formula & symmetry & method & G$_H$ [GPa] & modulus of elasticity (Hill average) [GPa] & Hill-averaged Poisson ratio & longitudinal wave speed c$_L$ in a polycrystal [km s⁻¹] & polycrystalline shear wave velocity [km s⁻¹] & Θ$_D$ (elastic) [K] \\
\hline
HfWO4 & P-1 & PET-OMAD-S (machine-learned potential) & 100.2 & 264.0 & 0.317 & 5.849 & 3.027 & 456.6 \\